First-principles data

InAlP2 (P-4m2) doped with zinc to 6.8×10²⁰ cm⁻³ (6.25% of the indium sites), ordered-alloy model without spin-orbit coupling, periodic arrangement of neutral dopant atoms, undoped bulk r2SCAN cell dimensions by TASK on r2SCAN geometries (remark: the same calculation in HSE06 missed its lab check; the band edge that is followed isn't the host's outermost in this method) → calculated change in E_g with doping (host-like valence edge to host-like conduction edge) -0.012 eV
F-43m BAs containing 5.7×10²⁰ cm⁻³ of S_As defects (1.56% of As sites), neutral dopants arranged periodically, fixed undoped r2SCAN cell, without spin-orbit interaction by HSE06 on r2SCAN geometries (remark: this method missed its lab check) → calculated change in E_g with doping (host-like valence edge to host-like conduction edge) -0.040 eV
F-43m GaAs containing 3.4×10²⁰ cm⁻³ of Sc_Ga defects (1.56% of Ga sites), neutral dopants arranged periodically, fixed undoped r2SCAN cell, without spin-orbit interaction by TASK on r2SCAN geometries (remark: the same calculation in HSE06 missed its lab check) → calculated change in E_g with doping (host-like valence edge to host-like conduction edge) 0.057 eV
GaAlAs2 (P-4m2) doped with magnesium to 6.8×10²⁰ cm⁻³ (6.25% of the aluminum sites), ordered-alloy model without spin-orbit coupling, periodic arrangement of neutral dopant atoms, undoped bulk r2SCAN cell dimensions by r2SCAN (remark: the same calculation in HSE06 missed its lab check) → calculated change in E_g with doping (host-like valence edge to host-like conduction edge) -0.028 eV
Te-doped 2H-WSe2 (P63/mmc) with 2.08% of Se sites substituted (6.7×10²⁰ cm⁻³), layered bulk, periodic dopants (q = 0), undoped r2SCAN+rVV10 cell, w/o SOC by HSE06 on r2SCAN+rVV10 geometries (remark: this method missed its lab check) → calculated change in E_g with doping (host-like valence edge to host-like conduction edge) -0.019 eV
Hf-doped Zn2SnO4 (P4122), 6.25% Hf_Zn, 1.5×10²¹ cm⁻³, dopants: neutral and periodic, site neighbors: 6 O, lattice: undoped r2SCAN, site symmetry: 2, SOC: off by LAK on r2SCAN geometries (remark: the same calculation in HSE06 missed its lab check; another form is close in energy, and other methods may prefer it) → calculated change in E_g with doping (host-like valence edge to host-like conduction edge) 0.010 eV
F-43m AlAs containing 6.8×10²⁰ cm⁻³ of Ge_Al defects (3.12% of Al sites), neutral dopants arranged periodically, fixed undoped r2SCAN cell, without spin-orbit interaction by LAK on r2SCAN geometries (remark: not checked against measurements; other states lie between the host-like edges) → calculated change in E_g with doping (host-like valence edge to host-like conduction edge) -0.012 eV
P-doped β-Ga2O3 (C2/m, 8.33% of Ga sites substituted, 3.2×10²¹ cm⁻³), neutral impurity under periodic boundary conditions, site surrounded by 4 O, site-symmetry group m (C_s), cell held at the undoped r2SCAN lattice, without spin-orbit coupling by TASK on r2SCAN geometries (remark: not checked against measurements; another form is close in energy, and other methods may prefer it; other states lie between the host-like edges) → calculated change in E_g with doping (host-like valence edge to host-like conduction edge) 0.512 eV
heavily beryllium-doped 3C-SiC (F-43m) with 1.56% silicon-site substitution (7.6×10²⁰ cm⁻³), neutral dopant in a 3m configuration, repeated periodically, cell clamped at the dopant-free r2SCAN lattice, SO coupling ignored by r2SCAN (remark: the same calculation in HSE06 missed its lab check; another form is close in energy, and other methods may prefer it) → calculated change in E_g with doping (host-like valence edge to host-like conduction edge) -0.011 eV
2H-WSe2 (P63/mmc) with Sn on 4.17% of the W sites (6.7×10²⁰ cm⁻³), bulk layered crystal, periodic array of neutral dopants, at the undoped r2SCAN+rVV10 lattice, site symmetry -6m2, no spin-orbit coupling by r2SCAN on r2SCAN+rVV10 geometries (remark: not checked against measurements; another form is close in energy, and other methods may prefer it) → calculated change in E_g with doping (host-like valence edge to host-like conduction edge) 0.100 eV
F-43m GaP containing 7.7×10²⁰ cm⁻³ of Ge_P defects (3.12% of P sites), neutral dopants arranged periodically, fixed undoped r2SCAN cell, without spin-orbit interaction by TASK on r2SCAN geometries (remark: the same calculation in HSE06 missed its lab check) → calculated change in E_g with doping (host-like valence edge to host-like conduction edge) -0.167 eV
GaAlAs2 (P-4m2) doped with silicon to 3.4×10²⁰ cm⁻³ (3.12% of the aluminum sites), ordered-alloy model without spin-orbit coupling, periodic arrangement of neutral dopant atoms, undoped bulk r2SCAN cell dimensions by LAK on r2SCAN geometries (remark: the same calculation in HSE06 missed its lab check) → calculated change in E_g with doping (host-like valence edge to host-like conduction edge) -0.022 eV